Simulation summary

monoclinic Cd₂Sn₂Sb₃P in C2 by r2SCAN+rVV10 -> density 5.60 g/cm³, energy above competing phases 17 meV/atom, cohesive energy 2.75 eV/atom
tetragonal Zr₃Ga₂ in P4/mbm by r2SCAN meta-GGA -> density 6.86 g/cm³, energy above competing phases -10 meV/atom, cohesive energy 5.16 eV/atom, states at Fermi level 0.66 per eV per atom
(0001) rhombohedral AlGeTe surface in R3̄m by r2SCAN meta-GGA -> surface energy 0.03 J/m²
tetragonal Hg₂Cd₃SeS₄ in I4̄m2, Tl dopant on a Hg site (Tl_{Hg}) by the study of a defect (r2SCAN+rVV10, against HSE06's band edges) -> defect's formation energy in mid-gap, under the growth that favours it -0.14 eV, defect's formation energy in mid-gap on its cheapest site, under the growth that favours it -0.14 eV
(011) orthorhombic LiPbInO₄ surface in Imma by r2SCAN+rVV10 -> surface energy 1.26 J/m²
monoclinic Cu₄Al₄(TeO₄)(SO₄)₇ in Cm, gap: own, wavelength: 589, thickness: 500 by r2SCAN with independent particles and r2SCANh's gap, where absorption reaches 1 per μm -> photon energy at which absorption reaches 1 per μm 2.08 eV
rhombohedral KNbO₃ by HSE06 hybrid DFT -> calculated least direct gap 4.63 eV
(112̄0) trigonal NiTiTeO₆ surface in P3̄1c, on: anion by r2SCAN+U -> adsorption energy of H on an anion -1.48 eV
monoclinic Y₃U₂Ru₄ in C2/m by r2SCAN meta-GGA -> net magnetic moment 0.45 μB per atom
CoNi3Si8 in Pm-3m, dilute Ti solute by r2SCAN meta-GGA -> heat of solution of Ti on Co's site 1.27 eV, heat of solution of Ti on Co's site at saturation 2.91 eV, change of volume by one atom of Ti on Co's site 18.1 Å³
(022̄1) trigonal BaCa₇Mg₄O₁₂ surface in P3m1 by r2SCAN meta-GGA -> surface energy 0.96 J/m²
monoclinic ZnAl₂Se₂S₂ in C2 by r2SCAN meta-GGA -> density-of-states mass of the electrons 0.32 mₑ, density-of-states mass of the holes 2.36 mₑ, electrons' least distance to the next band, among the states near their edge 0.22 eV, electron mass in the lightest direction 0.21 mₑ, electron mass in the heaviest direction 0.45 mₑ, distance from the electrons' edge to the other spin's 0.00 eV